First-principles data

When Pt4Ni4Pd3Si5 in No. 6 is calculated with DFT (PBEsol), the lattice parameter along the a axis is 5.349 angstrom, the cell length b is 3.562 angstrom, the cell length c is 11.62 angstrom, the mass density is 11.31 g/cc, the average nearest-neighbor distance is 2.341 angstrom and the conventional unit cell angle β is 101.9 °.
We ran DFT (PBE) on Mg2SnSe2Te in No. 156 (at 1.5 GPa) and found that its lattice parameter along the a axis is 4.079 angstrom, its cell length c is 10.17 angstrom, its mass density is 5.132 g/cc, its average nearest-neighbor distance is 2.833 angstrom and its average of the 6 shortest interatomic distances from the Mg site is 2.829 angstrom.